Computed values

DFT-PBEsol gives intermetallic Ta3Mo8 in C2/m, #12 a mean density of states in a window of roughly ±0.4 eV centred on E_F of 0.496 states/eV per atom, a polycrystalline shear modulus in the Voigt-Reuss-Hill approximation of 116.2 GPa, a Young's modulus E in the Hill approximation of 303.9 GPa, a polycrystalline Poisson's ratio ν (Hill average) of 0.307, a v_L (polycrystal) of 5.790 km/s and a transverse acoustic velocity v_T in polycrystalline form of 3.053 km/s.

PET-OMat-S (machine-learned potential) predicts that Ga7HgP4As4 in P1, #1 (far pair) (remark: doubtful: the cell, or its vacuum, may be too small for this result) has a defect–defect interaction energy (negative if attractive) of -0.894 eV.

sX-LDA predicts that HfTi3Se8 in P1 has a calculated band gap E_g of 0.65 eV.

When MnNi3 (Pm-3m) is measured, the ordered moment is 3.18 μB (powder, for Mn, ordered, W = 0.905, neutron diffraction). hybrid DFT (HSE06) predicts that L12 MnNi3 in Pm-3m, #221 has a mean density of states in a window of roughly ±0.4 eV centred on E_F of 0.307 states/eV per atom, a degree of spin polarisation around E_F of -23.33 % and a maximum site-projected spin moment of 3.842 μ_B.

WC predicts that Ta substituting for Ti in TiPt2Cu in I4/mmm (20% Ta) has a mean density of states in a window of roughly ±0.4 eV centred on E_F of 0.401 states/eV per atom.

BEEF-vdW predicts that Au substituting for Ag in chalcopyrite AgGaS2 in I-42d (1 in 8) (remark: doubtful: it includes the strain energy of another functional's geometry) has an energy of substitution of 0.72 eV.

PBEsol+DMFT predicts that CoZnO2 (cobalt zinc oxide) in Pc, #7 has a maximum dynamically screened moment of a d shell in the paramagnetic state of 2.846 μ_B and a max. d-shell μ_inst of 2.873 μ_B.

PBEsol+DMFT predicts that CrMoAs2 (chromium molybdenum arsenide) in Pmc2_1, #26 has a maximum dynamically screened moment of a d shell in the paramagnetic state of 0.847 μ_B, a max. d-shell μ_inst of 2.163 μ_B and a QP mass enhancement of 1.573.

PET-OMAD-S (machine-learned potential) predicts that a (001)-oriented surface of intermetallic Nb8Pd in Fmmm, #69 (20.6 Å film) has a specific surface energy of 2.39 J/m².

r²SCAN+D3(BJ) predicts that a (11-20)-oriented surface of CsTiO6I in P312, #149 (10.4 Å film) has an ionisation energy of 7.82 eV.

DFT (LDA) gives a (100) film of SrAg5In (about 7 Å thick, with Li for the outermost Ag) a calculated band gap E_g of 0.00 eV.

BEEF-vdW gives Ta replacing Y in YSc4O (yttrium scandium oxide) in Cmcm, #63 (1 in 4) an energy of substitution of 0.35 eV.

DFT (r2SCAN) gives a (001)-oriented surface of Ag2ZnF5 (silver zinc fluoride) in Cmcm, #63 (10.6 Å film) a mean density of states in a window of roughly ±0.2 eV centred on E_F of 0.644 states/eV per atom.

hybrid DFT (HSE06) gives a neutral P-site vacancy (site 1 of 5) in Ga5Al2P5As2 in Cm, #8 (28-atom cell, from the pure elements) (remark: doubtful: it includes the strain energy of another functional's geometry) an energy of formation of 3.83 eV.

hybrid DFT (HSE06) gives a (100)-oriented surface of YFePdSi2 (yttrium iron palladium silicide) in I-4m2, #119 (5.9 Å film) a calculated band gap E_g of 0.00 eV.

DD-RSH-CAM predicts that Sr5CaO6 (strontium calcium oxide) in C2/m, #12 has a calculated max. energy gap near E_F of 6.513 eV and a calculated gap between the highest occupied and lowest unoccupied levels of 6.513 eV.

PBEsol+DMFT predicts that a neutral Al-site vacancy (site 2 of 2) in LaFeAl2O6 (lanthanum iron aluminum oxide) in R3, #146 (40-atom cell) (remark: not the ground state) has a maximum dynamically screened moment of a d shell in the paramagnetic state of 4.694 μ_B and a max. d-shell μ_inst of 4.721 μ_B.

SevenNet-l3i5 (machine-learned potential) gives Cd6ZnHgS6Te2 in P1, #1 a polycrystalline shear modulus in the Voigt-Reuss-Hill approximation of 13.93 GPa, a Young's modulus E in the Hill approximation of 38.11 GPa, a highest phonon frequency at q = 0 for the cell used in the calculation of 263.9 cm-1, an enthalpy of mixing ΔH_mix from the Cm end members Cd3ZnS3Te and Cd3HgS3Te of -0.708 meV/atom, a polycrystalline Poisson's ratio ν (Hill average) of 0.368 and a v_L (polycrystal) of 3.590 km/s.

DFT (r2SCAN) gives a neutral Zn-on-Ni antisite defect in intermetallic ScNi4Zn in F-43m, #216 (24-atom cell) a mean density of states in a window of roughly ±0.4 eV centred on E_F of 0.655 states/eV per atom.

HISS predicts that intermetallic YScAuAg in F-43m, #216 has a mean density of states in a window of roughly ±0.2 eV centred on E_F of 0.522 states/eV per atom and an average v_F of 6.355 10⁵ m/s.

HISS gives magnesium orthogermanate in Fddd, #70 an electron effective mass m* of 0.38 m_e.

PET-OMat-S (machine-learned potential) predicts that S substituting for Se (next to 3 Cd and 3 Pb) in Pb4CdSe2Te3 in Cm (1 in 6) has an energy of substitution of 0.14 eV.

r²SCAN+D3(BJ) gives trivanadium heptaoxide in Pmmn, #59 an a-axis lattice constant of 5.374 Å, a b lattice parameter of 10.54 Å and a c-axis length of 4.286 Å.

hybrid DFT (HSE06) predicts that a neutral Nb-on-Mg antisite in MgNbOsGa in F-43m (32-atom cell) has a calculated gap between the highest occupied and lowest unoccupied levels of 0.000 eV.